First-principles data

Q: What does r2SCAN+rVV10 give for the interface between NiAl(110) and W$_{2}$C(111)?
A: The contact angle is 53 degrees.